| crystal | space group | theory | result | expt. |
|---|---|---|---|---|
| Mn2Te3Se | Pm | r2SCAN+rVV10 | Drude plasma energy ħΩ_p 3.49 eV; √⟨v_F²⟩ 5.33 ×10⁵ m/s; electrical resistivity times electron MFP 23.1 ×10⁻¹⁶ Ω m²; min. plasma freq. 3.29 eV; Drude plasma energy (maximum over directions) 3.74 eV; ρ × λ (best axis) 20.7 ×10⁻¹⁶ Ω m² | - |
| TiNbGaC | No. 187 | r²SCAN | cell volume per atom 14 Å³/atom | - |
| C6H4AgN3O3 | No. 14 | r2SCAN+rVV10 | mean Bader basin volume V_Bader of Ag 20.4 Å^3; mean Bader basin volume V_Bader of C 9.8 Å^3; mean Bader basin volume V_Bader of O 15.1 Å^3; mean Bader basin volume V_Bader of N 12.6 Å^3; mean Bader basin volume V_Bader of H 5.9 Å^3 | - |
| ZnVP2O7 | No. 14 | r2SCAN+U | elastic constant C11 237 GPa; elastic constant C12 115 GPa; elastic constant C13 80.1 GPa; elastic constant C22 222 GPa; elastic constant C23 72.5 GPa; elastic constant C33 193 GPa | - |
| Tl3YNp2Se6 | No. 12 | r2SCAN+rVV10 | Y–Se nearest-neighbor distance 2.87 Å; Np–Se nearest-neighbor distance 2.93 Å; Tl–Se nearest-neighbor distance 3.29 Å | - |
| SrCr6S8 | No. 148 | r²SCAN | Cr quadrupolar coupling constant C_Q (absolute value) 6.51 MHz; highest pure quadrupole resonance frequency of chromium 3.73 MHz | - |
| La5Cu2Ag5 | No. 12 | r²SCAN | mean Bader basin volume V_Bader of La 25.0 Å^3; mean Bader basin volume V_Bader of Cu 20.1 Å^3; mean Bader basin volume V_Bader of Ag 29.0 Å^3 | - |
| La2O2(SO4) | No. 15 | HSE | calculated E_g 6.8 eV | band gap 5.3 eV (monoclinic) |